Relaxed structures from a DFT study of these cases:
- a Si dangling bond (backed by three N) with As in place of the Si near the interface of Si3N4 on the polar faces of GaN
- a Si dangling bond (backed by three N) near the interface of Si3N4 on the polar faces of GaN

They can include metastable forms and reference structures, such as a clean host or a free molecule. Learned potentials proposed many of the starting structures, and made any amorphous part.

A periodic cell (AsGa75H20N146Si49), relaxed in r2SCAN:
291
Lattice="11.4786 0 0 -0.4415 11.4701 0 -0.2932 -0.2245 23.9293" pbc="T T T"
H 7.237 10.311 0.026
N 10.158 1.234 0.447
N 0.034 6.632 0.55
N 9.179 4.409 0.685
N 1.683 0.436 0.846
N 6.991 1.966 0.795
N 3.832 2.717 0.84
N 0.761 3.571 0.841
N 6.107 4.999 0.804
N 2.164 8.862 0.837
N 10.536 9.639 0.786
N 4.299 11.097 0.785
N 3.059 5.786 0.869
N 8.301 7.361 0.928
N 5.259 8.084 0.905
N 7.414 10.409 1.015
Ga 8.733 2.505 1.249
Ga 9.229 10.977 1.319
Ga 0.4 1.683 1.362
Ga 5.691 3.18 1.385
Ga 10.947 4.878 1.422
Ga 1.78 7.035 1.372
Ga 10.133 7.843 1.35
Ga 0.838 10.187 1.391
Ga 6.526 0.279 1.452
Ga 3.369 0.906 1.461
Ga 2.582 4.093 1.468
Ga 7.841 5.564 1.46
Ga 4.737 6.278 1.464
Ga 3.912 9.347 1.499
Ga 6.996 8.62 1.563
N 0.352 1.746 3.339
N 8.793 2.509 3.269
N 10.964 4.837 3.342
N 10.102 7.851 3.313
N 9.217 10.942 3.299
N 6.529 0.201 3.405
N 3.47 0.953 3.409
N 5.65 3.265 3.361
N 2.567 4.009 3.41
N 7.872 5.555 3.382
N 4.806 6.326 3.414
N 1.689 7.094 3.357
N 3.905 9.37 3.418
N 0.811 10.127 3.365
N 6.999 8.617 3.467
Ga 1.678 0.455 3.991
Ga 10.087 1.242 3.993
Ga 7.007 2.003 3.957
Ga 3.901 2.74 4.027
Ga 0.8 3.513 4
Ga 9.207 4.271 3.983
Ga 6.1 5.029 4.022
Ga 3.014 5.81 3.999
Ga -0.057 6.606 4.019
Ga 8.348 7.339 4.019
Ga 2.118 8.867 4.027
Ga 10.527 9.651 3.978
Ga 7.453 10.433 4.009
Ga 5.226 8.095 4.07
Ga 4.34 11.164 4.061
N 7.004 1.991 5.931
N 9.212 4.278 5.935
N 10.525 9.651 5.938
N 1.684 0.461 5.964
N 10.09 1.227 5.957
N 3.899 2.747 5.979
N 0.806 3.514 5.956
N 6.112 5.035 5.965
N 3.016 5.808 5.958
N -0.07 6.586 5.966
N 8.34 7.348 5.96
N 5.224 8.101 6.001
N 2.126 8.879 5.974
N 7.451 10.418 5.961
N 4.339 11.164 6.003
Ga 6.557 0.213 6.601
Ga 3.442 0.97 6.624
Ga 0.376 1.735 6.626
Ga 8.759 2.496 6.587
Ga 5.671 3.246 6.595
Ga 2.573 4.025 6.605
Ga 10.976 4.792 6.593
Ga 7.881 5.556 6.566
Ga 4.782 6.303 6.603
Ga 1.707 7.09 6.6
Ga 10.1 7.882 6.604
Ga 7.002 8.629 6.582
Ga 3.89 9.376 6.618
Ga 0.805 10.155 6.624
Ga 9.213 10.915 6.612
N 8.756 2.499 8.54
N 5.664 3.239 8.546
N 10.99 4.793 8.545
N 7.878 5.568 8.503
N 4.786 6.291 8.55
N 1.714 7.092 8.54
N 6.995 8.63 8.524
N 6.545 0.197 8.562
N 3.443 0.97 8.579
N 0.386 1.73 8.599
N 2.575 4.021 8.562
N 10.107 7.907 8.553
N 3.889 9.36 8.556
N 0.814 10.152 8.595
N 9.212 10.912 8.572
Ga 9.203 4.303 9.13
Ga -0.057 6.603 9.142
Ga 8.332 7.357 9.124
Ga 5.232 8.085 9.143
Ga 10.084 1.23 9.198
Ga 6.991 1.981 9.191
Ga 3.895 2.753 9.22
Ga 0.831 3.516 9.245
Ga 6.127 5.02 9.159
Ga 3.011 5.803 9.201
Ga 2.131 8.862 9.227
Ga 7.442 10.4 9.19
Ga 4.316 11.145 9.179
Ga 1.705 0.446 9.287
Ga 10.543 9.682 9.287
N 8.343 7.378 11.039
N 10.062 1.244 11.138
N 9.196 4.341 11.054
N 6.14 4.986 11.11
N 3.003 5.803 11.146
N -0.061 6.636 11.061
N 5.244 8.048 11.079
N 4.275 11.095 11.114
N 6.992 1.961 11.158
N 3.894 2.758 11.174
N 0.826 3.528 11.242
N 2.144 8.834 11.183
N 7.428 10.395 11.158
N 1.717 0.43 11.271
N 10.553 9.744 11.32
Ga 6.475 0.155 11.717
Ga 8.772 2.565 11.7
Ga 10.958 4.869 11.655
Ga 7.869 5.624 11.718
Ga 4.795 6.253 11.706
Ga 10.09 7.899 11.735
Ga 6.997 8.588 11.705
Ga 5.667 3.219 11.777
Ga 1.674 7.051 11.818
Ga 3.931 9.284 11.753
Ga 3.49 0.966 11.866
Ga 0.349 1.713 11.856
Ga 2.602 4.053 11.925
Ga 9.125 11.001 11.871
Ga 0.928 10.105 12.013
H 3.773 1.121 13.448
H 0.203 1.519 13.393
N 6.101 -0.015 13.547
N 8.943 2.948 13.552
N 10.791 5.197 13.587
N 8.08 5.774 13.635
N 5.012 6.099 13.602
N 9.996 7.818 13.633
N 6.983 8.28 13.595
N 1.401 7.121 13.741
N 4.058 8.676 13.745
N 2.951 4.27 13.799
N 9.024 -0.013 13.933
N 5.579 3.129 13.865
H -0.016 4.532 14.004
N 1.567 9.809 13.96
H 6.551 3.376 14.088
Si 9.148 4.569 14.083
H 4.262 9.614 14.127
Si 8.4 7.416 14.151
Si 5.495 7.606 14.196
Si -0.219 6.833 14.267
H 0.446 2.652 14.449
Si 4.557 4.644 14.354
Si 2.383 8.329 14.482
H 9.323 10.96 14.482
Si 5.592 1.318 14.572
Si 6.958 11.164 14.619
Si 8.831 1.708 14.711
N 0.55 3.392 15.149
N 7.252 1.364 15.277
Si 2.174 3.897 15.265
Si 0.891 10.589 15.252
N 1.516 0.797 15.501
N 9.203 4.322 15.75
N 10.667 10.634 15.677
N 3.365 2.728 15.846
N 4.651 0.445 15.902
N 10.094 1.828 15.909
N 5.692 7.64 15.907
N 8.468 7.851 15.859
N 6.589 10.164 15.929
N -0.387 6.782 16.017
N 4.71 4.822 16.085
Si 10.614 3.452 16.171
N 2.802 8.032 16.171
Si -0.107 0.795 16.28
Si 3.016 1.166 16.276
H 9.045 5.11 16.364
N 1.953 5.245 16.397
Si 7.037 8.578 16.445
Si 9.805 7.575 16.9
Si 4.373 7.918 16.901
N 1.287 10.019 16.895
Si 5.269 10.853 16.919
Si 4.539 3.33 16.977
H 6.425 2.049 17.064
Si 3.449 5.382 17.201
Si 0.502 5.743 17.153
Si -0.366 10.188 17.298
N 4.246 9.566 17.531
N 11.077 4.198 17.611
Si 2.509 9.159 17.603
N 5.694 2.348 17.716
H 6.807 6.041 17.842
N 2.581 1.341 17.922
N 10.303 8.906 17.942
N -0.148 0.305 18.003
N 9.397 6.425 18.091
N 4.064 6.686 18.101
N 6.845 0.107 18.176
N 3.5 3.991 18.198
N 7.083 8.756 18.158
H 2.031 0.603 18.333
H 8.754 2.124 18.629
N 0.606 6.736 18.591
Si 7.926 5.978 18.796
Si 2.677 2.716 18.933
Si 7.366 10.35 18.885
Si 10.062 3.874 19.046
N 9.643 2.193 19.119
Si 5.896 1.261 19.151
N 8.354 4.405 19.311
N 2.107 8.841 19.339
Si 10.36 0.672 19.42
Si 10.568 6.498 19.375
N 8.976 10.66 19.505
Si 10.109 9.285 19.645
Si 6.505 8.111 19.725
Si 4.274 6.265 19.822
Si 1.606 7.26 19.944
N 4.973 -0.093 19.956
N 1.316 3.018 19.975
N 3.843 2.267 20.089
N 10.929 4.961 20.077
N 5.43 4.89 20.179
N 2.566 5.852 20.275
N 7.504 6.848 20.252
N 9.903 7.76 20.32
N 4.896 7.907 20.28
N 6.64 9.74 20.325
N 6.405 2.451 20.369
Si 7.139 4.001 20.433
N 2.139 0.31 20.512
Si 1.129 4.644 20.617
N -0.03 9.88 20.6
Si 1.716 10.054 20.588
Si 3.775 0.721 20.797
Si 4.902 3.346 20.753
Si 4.779 9.722 20.811
N 10.984 0.929 21.135
Si 1.126 1.587 21.058
H -0.391 10.693 21.116
Si 8.701 7.362 21.475
H 0.165 8.224 21.523
N 0.709 7.362 21.566
N 3.134 9.866 21.685
Si 7.261 10.085 21.923
N 7.4 4.285 22.139
N 8.363 0.276 22.153
N 0.779 4.824 22.327
N 8.206 8.735 22.326
N 4.462 3.633 22.386
N 9.557 6.026 22.37
N 5.528 10.137 22.412
H 7.563 0.817 22.504
N 4.074 0.934 22.473
Si 9.803 1.254 22.503
N 1.662 2.284 22.546
N 10.127 3.028 22.526
Si -0.156 6.235 22.655
Si 8.975 4.393 22.835
As 5.669 5.031 22.85
Si 0.378 3.347 23.048
Si 4.049 10.822 22.964
Si 3.409 2.394 23.052
H 1.93 8.636 23.744
H 10.173 9.399 23.694
H 7.959 7.302 23.847
H 4.996 7.91 23.814

A periodic cell (AsGa75H20N146Si49, charge -2), relaxed in r2SCAN:
291
Lattice="11.4786 0 0 -0.4415 11.4701 0 -0.2932 -0.2245 23.9293" pbc="T T T"
H 7.249 10.399 0.047
N 10.127 1.31 0.49
N 0.037 6.65 0.54
N 9.247 4.362 0.652
N 3.928 2.747 0.835
N 10.537 9.68 0.796
N 4.301 11.113 0.798
N 1.692 0.478 0.871
N 7.009 1.977 0.87
N 6.127 5.048 0.872
N 8.329 7.372 0.93
N 5.274 8.132 0.923
N 2.165 8.886 0.852
N 0.951 3.625 0.97
N 3.077 5.815 0.96
N 7.42 10.432 1.041
Ga 0.397 1.74 1.336
Ga 8.75 2.511 1.273
Ga 10.143 7.868 1.342
Ga 9.227 11.044 1.302
Ga 3.394 0.958 1.439
Ga 5.752 3.248 1.381
Ga 11.003 4.863 1.409
Ga 7.88 5.544 1.371
Ga 4.793 6.302 1.404
Ga 1.786 7.053 1.378
Ga 0.844 10.225 1.388
Ga 6.522 0.298 1.472
Ga 3.921 9.366 1.508
Ga 2.718 4.109 1.558
Ga 7.018 8.632 1.553
N 0.364 1.775 3.35
N 8.806 2.533 3.311
N 10.986 4.855 3.348
N 10.119 7.878 3.315
N 9.226 10.969 3.31
N 6.534 0.216 3.434
N 3.484 0.984 3.412
N 5.674 3.289 3.393
N 7.911 5.573 3.357
N 4.825 6.365 3.427
N 1.693 7.122 3.377
N 3.909 9.395 3.434
N 0.819 10.157 3.372
N 2.619 4.03 3.491
N 7.015 8.64 3.471
Ga 1.689 0.489 3.973
Ga 10.102 1.267 3.993
Ga 7.021 2.027 3.954
Ga 0.827 3.538 3.993
Ga 9.222 4.299 3.978
Ga 6.128 5.067 3.988
Ga 3.048 5.852 3.994
Ga -0.049 6.626 4.015
Ga 8.36 7.349 3.994
Ga 2.121 8.893 4.026
Ga 10.532 9.678 3.969
Ga 7.466 10.452 4.005
Ga 3.942 2.756 4.055
Ga 5.24 8.118 4.063
Ga 4.342 11.187 4.061
N 7.009 2.009 5.946
N 9.218 4.3 5.946
N 10.526 9.672 5.943
N 1.687 0.484 5.966
N 10.095 1.246 5.972
N 3.909 2.763 6.011
N 0.81 3.537 5.966
N 6.12 5.061 5.962
N 3.019 5.839 5.973
N -0.071 6.607 5.973
N 8.343 7.369 5.956
N 5.227 8.13 6.008
N 2.124 8.904 5.983
N 7.455 10.438 5.97
N 4.338 11.185 6.014
Ga 6.558 0.233 6.595
Ga 3.442 0.989 6.626
Ga 0.38 1.758 6.62
Ga 8.763 2.517 6.581
Ga 5.682 3.273 6.588
Ga 2.578 4.051 6.595
Ga 10.978 4.812 6.59
Ga 7.884 5.579 6.556
Ga 4.789 6.326 6.59
Ga 1.706 7.113 6.596
Ga 10.097 7.902 6.596
Ga 7.006 8.649 6.572
Ga 3.89 9.396 6.613
Ga 0.803 10.18 6.617
Ga 9.214 10.936 6.609
N 8.748 2.517 8.544
N 5.659 3.259 8.549
N 7.87 5.588 8.504
N 4.777 6.311 8.549
N 1.698 7.114 8.544
N 6.986 8.647 8.525
N 6.536 0.213 8.567
N 3.431 0.987 8.586
N 0.377 1.749 8.604
N 2.564 4.041 8.564
N 10.979 4.812 8.551
N 10.094 7.928 8.555
N 3.875 9.378 8.558
N 0.801 10.172 8.599
N 9.203 10.929 8.578
Ga 9.191 4.32 9.125
Ga -0.072 6.624 9.14
Ga 8.321 7.375 9.122
Ga 5.221 8.105 9.135
Ga 10.073 1.248 9.194
Ga 6.981 1.998 9.185
Ga 3.886 2.774 9.209
Ga 0.819 3.536 9.239
Ga 6.117 5.04 9.151
Ga 2.998 5.825 9.191
Ga 2.116 8.882 9.226
Ga 7.431 10.416 9.186
Ga 4.305 11.162 9.172
Ga 1.693 0.464 9.284
Ga 10.531 9.699 9.287
N 8.319 7.391 11.04
N 10.041 1.256 11.139
N 9.171 4.354 11.053
N 6.116 5.002 11.104
N 2.974 5.825 11.139
N -0.093 6.654 11.062
N 5.22 8.069 11.074
N 4.253 11.111 11.108
N 6.971 1.975 11.158
N 3.873 2.776 11.167
N 0.799 3.544 11.242
N 2.116 8.852 11.186
N 7.408 10.406 11.158
N 1.696 0.446 11.27
N 10.528 9.757 11.327
Ga 6.454 0.168 11.711
Ga 8.75 2.578 11.697
Ga 10.931 4.885 11.652
Ga 7.843 5.636 11.714
Ga 4.769 6.271 11.69
Ga 10.059 7.914 11.747
Ga 6.971 8.6 11.707
Ga 5.645 3.234 11.773
Ga 1.64 7.068 11.82
Ga 3.904 9.301 11.751
Ga 3.471 0.984 11.855
Ga 0.328 1.726 11.851
Ga 2.576 4.071 11.912
Ga 9.101 11.014 11.873
Ga 0.899 10.124 12.02
H 3.758 1.134 13.439
H 0.183 1.512 13.387
N 6.068 -0.02 13.535
N 8.918 2.952 13.554
N 10.745 5.211 13.582
N 8.034 5.771 13.633
N 4.971 6.116 13.58
N 9.938 7.827 13.645
N 6.939 8.281 13.594
N 1.336 7.143 13.738
N 4.003 8.695 13.734
N 2.909 4.294 13.78
N 8.989 -0.008 13.932
N 5.539 3.139 13.851
H -0.058 4.547 13.996
N 1.499 9.833 13.963
H 6.507 3.383 14.091
Si 9.109 4.577 14.084
H 4.206 9.626 14.13
Si 8.345 7.412 14.167
Si 5.441 7.621 14.19
Si 4.514 4.663 14.333
Si -0.279 6.842 14.282
H 0.415 2.648 14.417
Si 2.319 8.353 14.477
H 9.286 10.966 14.489
Si 5.535 1.308 14.56
Si 6.918 11.156 14.616
Si 8.786 1.707 14.706
N 0.511 3.398 15.108
Si 2.136 3.906 15.249
N 7.209 1.36 15.261
Si 0.819 10.588 15.273
N 1.455 0.794 15.534
N 10.589 10.645 15.686
N 3.312 2.72 15.801
N 9.177 4.329 15.75
N 4.592 0.422 15.866
N 10.041 1.838 15.925
N 5.617 7.643 15.896
N 8.396 7.803 15.881
N 6.544 10.143 15.91
N 11.008 6.755 16.03
Si 10.591 3.456 16.138
N 4.662 4.835 16.051
N 2.717 8.059 16.145
Si -0.162 0.795 16.302
Si 2.972 1.17 16.284
H 8.995 5.093 16.39
N 1.915 5.259 16.372
Si 6.971 8.555 16.461
Si 4.5 3.336 16.921
Si 4.287 7.924 16.882
N 1.186 10.004 16.907
Si 5.216 10.834 16.903
H 6.394 2.04 17.01
Si 9.704 7.506 16.962
Si 0.482 5.769 17.149
Si 3.412 5.388 17.197
Si -0.47 10.173 17.31
N 4.168 9.572 17.493
N 5.63 2.32 17.623
N -0.382 4.145 17.591
Si 2.438 9.172 17.609
N 2.577 1.343 17.939
H 6.772 5.812 17.909
N -0.238 0.32 18.011
N 10.201 8.885 17.954
N 3.466 3.977 18.137
N 3.958 6.724 18.071
N 6.749 0.069 18.159
N 9.302 6.338 18.156
N 7.018 8.729 18.162
H 8.961 2.045 18.29
H 2.039 0.606 18.37
N 0.523 6.785 18.561
Si 7.819 5.783 18.94
Si 7.285 10.327 18.903
Si 2.784 2.706 18.979
Si 10.155 3.921 19.029
Si 5.713 1.234 19.098
N 9.444 2.123 19.195
N 2.038 8.887 19.341
N 8.478 4.284 19.393
Si 10.52 6.48 19.395
Si 10.339 0.611 19.488
N 8.922 10.634 19.517
Si 6.465 8.062 19.744
Si 10.042 9.262 19.675
Si 4.182 6.286 19.827
Si 1.519 7.316 19.936
N 4.455 11.266 19.939
N 4.111 2.221 19.973
N 1.47 3.06 20.043
N 11.029 4.947 20.078
N 5.225 5.016 20.098
N 6.513 2.325 20.191
N 2.474 5.924 20.219
N 4.83 7.928 20.241
Si 8.057 2.902 20.328
N 7.454 6.794 20.29
N 9.857 7.734 20.347
N 6.63 9.687 20.35
N 2.147 0.369 20.559
N -0.081 9.933 20.586
Si 1.691 10.102 20.62
Si 5.18 3.455 20.681
Si 1.237 4.692 20.655
Si 3.816 0.733 20.811
Si 4.733 9.667 20.825
N 10.959 1.049 21.094
Si 1.146 1.661 21.124
H -0.458 10.707 21.145
Si 8.657 7.256 21.502
H 0.086 8.251 21.543
N 0.655 7.409 21.561
N 3.078 9.841 21.732
N 8.479 2.843 21.946
Si 7.256 10.001 21.959
N 8.394 0.142 22.199
N 4.676 3.566 22.328
N 9.574 5.884 22.317
H 7.57 0.7 22.448
Si 9.687 1.511 22.446
N 0.964 4.918 22.369
N 8.173 8.623 22.362
N 5.499 10.055 22.426
N 4.169 0.917 22.468
N 1.863 2.32 22.573
N 10.639 3.047 22.749
Si -0.131 6.219 22.65
Si 9.27 4.151 22.795
As 5.701 5.184 22.773
Si 3.603 2.433 23.024
Si 4.051 10.795 22.972
Si 0.719 3.432 23.175
H 10.18 9.44 23.703
H 5.008 7.914 23.828
H 1.942 8.662 23.759
H 7.976 7.344 23.85

A periodic cell (AsGa75H20N146Si49, charge +1, net moment 1 μB), relaxed in HSE06:
291
Lattice="11.4786 0 0 -0.4415 11.4701 0 -0.2932 -0.2245 23.9293" pbc="T T T"
H 7.222 10.326 0.026
N 10.17 1.222 0.439
N 0.069 6.602 0.518
N 9.167 4.4 0.635
N 3.249 5.709 0.74
N 6.976 1.992 0.796
N 3.794 2.665 0.847
N 0.78 3.576 0.84
N 5.905 5.067 0.76
N 2.201 8.839 0.812
N 10.54 9.615 0.777
N 4.306 11.095 0.784
N 1.693 0.403 0.873
N 8.29 7.366 0.885
N 5.267 8.096 0.98
N 7.418 10.423 1.01
Ga 8.729 2.501 1.237
Ga 7.754 5.558 1.301
Ga 1.821 7.012 1.282
Ga 10.13 7.818 1.331
Ga 9.239 10.966 1.315
Ga 0.408 1.661 1.359
Ga 5.662 3.206 1.353
Ga 10.931 4.862 1.407
Ga 0.838 10.152 1.393
Ga 6.529 0.295 1.455
Ga 3.372 0.863 1.5
Ga 2.587 4.032 1.486
Ga 3.925 9.37 1.524
Ga 7.025 8.64 1.579
Ga 4.811 6.355 1.709
N 0.361 1.735 3.332
N 8.795 2.5 3.251
N 5.642 3.266 3.342
N 10.96 4.825 3.32
N 7.84 5.544 3.281
N 1.733 7.05 3.268
N 10.11 7.83 3.289
N 9.227 10.933 3.292
N 6.532 0.198 3.402
N 3.471 0.945 3.43
N 2.573 4.023 3.398
N 3.913 9.372 3.434
N 0.818 10.098 3.36
N 7.008 8.616 3.476
N 4.79 6.338 3.556
Ga 7.006 2.002 3.948
Ga 9.186 4.276 3.944
Ga 1.677 0.435 3.998
Ga 10.09 1.237 3.987
Ga 3.907 2.734 4.036
Ga 0.792 3.503 3.995
Ga 6.123 5.005 4.044
Ga -0.041 6.591 3.982
Ga 8.347 7.309 3.992
Ga 2.129 8.843 4.015
Ga 10.527 9.634 3.974
Ga 7.465 10.437 4.017
Ga 2.996 5.795 4.071
Ga 5.244 8.134 4.129
Ga 4.349 11.167 4.083
N 10.092 1.224 5.946
N 7.005 1.989 5.92
N 0.812 3.508 5.943
N 9.211 4.279 5.902
N -0.053 6.582 5.929
N 8.344 7.334 5.937
N 10.527 9.641 5.928
N 1.687 0.45 5.962
N 3.9 2.745 5.978
N 6.122 5.027 5.972
N 3.012 5.8 5.992
N 5.234 8.107 6.036
N 2.133 8.86 5.96
N 7.458 10.416 5.962
N 4.345 11.16 6.014
Ga 6.565 0.211 6.609
Ga 3.445 0.965 6.631
Ga 0.378 1.728 6.623
Ga 8.762 2.497 6.576
Ga 5.675 3.238 6.605
Ga 2.571 4.011 6.625
Ga 10.977 4.788 6.574
Ga 7.891 5.55 6.572
Ga 4.792 6.298 6.618
Ga 1.704 7.087 6.619
Ga 10.105 7.869 6.588
Ga 7.022 8.626 6.593
Ga 3.89 9.376 6.636
Ga 0.808 10.142 6.62
Ga 9.22 10.912 6.612
N 8.761 2.499 8.528
N 5.669 3.235 8.549
N 10.995 4.791 8.526
N 7.884 5.565 8.502
N 1.717 7.089 8.547
N 10.112 7.9 8.537
N 7.006 8.628 8.529
N 6.553 0.195 8.565
N 3.449 0.966 8.58
N 0.391 1.729 8.59
N 2.579 4.015 8.57
N 4.793 6.287 8.556
N 3.892 9.358 8.565
N 0.819 10.144 8.586
N 9.219 10.909 8.568
Ga 9.21 4.3 9.128
Ga -0.056 6.598 9.143
Ga 8.342 7.353 9.128
Ga 5.24 8.083 9.149
Ga 10.088 1.229 9.192
Ga 6.998 1.979 9.194
Ga 3.901 2.747 9.229
Ga 0.832 3.514 9.244
Ga 6.133 5.015 9.167
Ga 3.017 5.799 9.21
Ga 2.134 8.861 9.235
Ga 7.449 10.4 9.198
Ga 4.324 11.143 9.189
Ga 1.707 0.44 9.281
Ga 10.548 9.676 9.282
N 9.206 4.341 11.05
N 8.35 7.378 11.039
N 10.067 1.244 11.13
N 6.148 4.982 11.114
N -0.056 6.635 11.059
N 5.252 8.046 11.083
N 4.287 11.092 11.123
N 6.999 1.962 11.159
N 3.903 2.755 11.178
N 0.834 3.529 11.236
N 3.012 5.803 11.151
N 2.15 8.834 11.185
N 7.433 10.397 11.165
N 1.719 0.425 11.256
N 10.558 9.741 11.314
Ga 6.482 0.16 11.731
Ga 8.78 2.566 11.697
Ga 10.967 4.867 11.654
Ga 7.879 5.623 11.718
Ga 4.805 6.25 11.714
Ga 10.096 7.897 11.736
Ga 7.005 8.587 11.71
Ga 0.357 1.711 11.844
Ga 5.673 3.215 11.782
Ga 1.68 7.052 11.819
Ga 3.937 9.28 11.754
Ga 3.49 0.96 11.87
Ga 2.613 4.052 11.928
Ga 9.133 11.003 11.865
Ga 0.932 10.106 12.008
H 3.721 1.107 13.449
H 0.217 1.515 13.388
N 8.956 2.954 13.547
N 6.117 0.022 13.568
N 10.807 5.2 13.584
N 8.094 5.776 13.632
N 5.028 6.096 13.609
N 10.002 7.817 13.633
N 6.989 8.281 13.6
N 1.407 7.131 13.74
N 4.065 8.676 13.746
N 2.966 4.275 13.805
N 9.034 0.002 13.941
N 5.591 3.131 13.882
H -0.004 4.537 14.004
N 1.576 9.815 13.961
H 6.561 3.387 14.093
Si 9.165 4.575 14.074
H 4.271 9.61 14.129
Si 8.406 7.417 14.152
Si 5.502 7.607 14.197
Si -0.211 6.836 14.26
Si 4.567 4.645 14.366
H 0.475 2.657 14.453
Si 2.389 8.338 14.482
H 9.332 10.979 14.488
Si 5.635 1.349 14.606
Si 6.973 11.187 14.637
Si 8.854 1.72 14.711
N 0.575 3.399 15.149
N 7.282 1.383 15.303
Si 2.194 3.91 15.273
Si 0.915 10.602 15.255
N 1.543 0.808 15.516
N 9.223 4.326 15.738
N 10.691 10.651 15.673
N 4.682 0.487 15.925
N 10.121 1.839 15.901
N 3.388 2.749 15.863
N 5.7 7.657 15.908
N 8.475 7.863 15.86
N -0.376 6.786 16.01
N 6.605 10.191 15.954
N 4.715 4.839 16.099
Si 10.633 3.46 16.155
N 2.812 8.043 16.175
Si -0.082 0.807 16.275
Si 3.042 1.185 16.284
H 9.07 5.114 16.349
N 1.959 5.251 16.406
Si 7.044 8.596 16.444
Si 9.823 7.59 16.885
Si 4.384 7.936 16.902
N 1.3 10.033 16.898
Si 5.282 10.882 16.942
Si 4.554 3.351 16.997
H 6.451 2.078 17.144
Si 0.499 5.743 17.146
Si 3.451 5.396 17.206
Si -0.352 10.201 17.293
N 4.25 9.584 17.529
N 11.076 4.207 17.603
Si 2.521 9.168 17.596
N 5.709 2.389 17.773
H 6.793 6.128 17.805
N 2.61 1.347 17.933
N 10.321 8.913 17.932
N -0.139 0.316 18
N 9.416 6.439 18.074
N 4.066 6.702 18.106
N 6.811 0.139 18.221
N 3.513 4.011 18.217
N 7.078 8.77 18.162
H 2.03 0.621 18.323
H 8.74 2.12 18.6
N 0.608 6.721 18.595
Si 7.928 6.009 18.734
Si 2.729 2.713 18.946
Si 7.346 10.367 18.89
Si 10.019 3.885 19.001
N 9.623 2.2 19.097
Si 5.826 1.303 19.214
N 8.296 4.407 19.18
N 2.115 8.837 19.335
Si 10.341 0.676 19.392
Si 10.568 6.492 19.368
N 8.969 10.66 19.485
Si 10.11 9.289 19.625
Si 6.508 8.109 19.718
Si 4.271 6.277 19.82
Si 1.606 7.258 19.927
N 4.978 -0.116 19.996
N 1.383 3.01 20.007
N 3.954 2.239 20.055
N 10.906 4.939 20.069
N 5.4 4.919 20.242
N 7.511 6.828 20.23
N 2.564 5.857 20.282
N 9.906 7.761 20.309
N 4.902 7.91 20.285
N 6.642 9.732 20.331
Si 7.097 4.072 20.353
N 2.143 0.307 20.501
N 6.388 2.513 20.475
Si 1.125 4.637 20.595
N -0.025 9.873 20.59
Si 1.719 10.045 20.578
Si 3.774 0.706 20.801
Si 4.784 9.709 20.818
Si 4.877 3.397 20.862
Si 1.101 1.563 21.032
N 10.966 0.915 21.099
H -0.388 10.686 21.098
N 0.704 7.345 21.547
Si 8.703 7.355 21.453
H 0.152 8.202 21.502
N 3.129 9.858 21.694
Si 7.264 10.063 21.923
N 7.583 4.275 21.987
N 8.377 0.248 22.166
N 0.8 4.797 22.318
N 8.197 8.707 22.324
N 4.094 3.654 22.399
N 9.572 6.023 22.361
N 5.53 10.12 22.422
H 7.581 0.79 22.517
N 4.065 0.925 22.478
Si 9.823 1.219 22.496
N 10.179 2.989 22.535
N 1.569 2.179 22.572
Si -0.148 6.213 22.621
Si 9.073 4.358 22.792
Si 0.372 3.32 23.045
Si 4.049 10.805 22.96
Si 3.26 2.28 23.078
As 4.369 5.27 23.192
H 1.98 8.675 23.724
H 10.18 9.382 23.687
H 7.954 7.382 23.816
H 4.994 7.855 23.89
